DFT results

According to optB86b-vdW, Cr2AlC MAX phase has a spin moment of Cr of 0.47 μB and a spin moment of C of 0.02 μB.
At the DFT (PBEsol) level, Cr1 F2 (P2_1/c) shows a spin moment of Cr of 3.00 μB. As measured, Cr1 F2 (P21/c) has an ordered moment of 4 μB (distorted rutile, for Cr).
According to r2SCAN+rVV10, rutile-type CrO2 has a spin moment of Cr of 1.82 μB.
At the revPBE level, Ba3 Cr2 O8 (R-3m) shows a spin moment of Cr of 0.73 μB.